Task: estimate the HSE06 result for AgNCO in Cm.
Answer: theoretical energy gap 3.7 eV

Task: estimate the PBEsol result for BaSrCaPbSe4 in P-1 (P2/m ordered phase) (remark: doubtful: it relaxed to a cell whose proportions differ from the given one's by over 8%).
Answer: theoretical energy gap 1.9 eV

Q: What does HSE06 give for Pb5Se4Te in P3m1 (on the lattice of Hg5Se4Te)?
A: The theoretical energy gap is 0.0 eV.

Task: estimate the PBEsol result for Zr4Ti2TaBi in Amm2.
Answer: theoretical energy gap 0.0 eV